Calculated properties

We ran MACE-MPA-0 (machine-learned potential) on VTaO₄ (I4̄m2) ((110) biaxial strain, ε = -2%) and found that its E_strain is 5.634 meV per atom and its average of the two in-plane principal stresses (tension taken as positive) is -3.508 GPa.
When Sc₃InN₄ (R3̄m) ((0001) biaxial strain, ε = +0.8%) is calculated with PBE, the E_strain is 1.933 meV per atom and the average of the two in-plane principal stresses (tension taken as positive) is 3.430 GPa.
We ran MEAM (force field) on Mn₂FeNi (P4/mmm) (uniaxially strained by -1.5% along [110]) and found that its E_strain is 1.146 meV per atom and its axial stress under uniaxial loading (tensile positive) is -1.847 GPa.
We ran PET-OMat-S (machine-learned potential) on LuNi₂B₂C (I4/mmm) ((110) biaxial strain, ε = -1%) and found that its E_strain is 2.829 meV per atom and its average of the two in-plane principal stresses (tension taken as positive) is -4.339 GPa.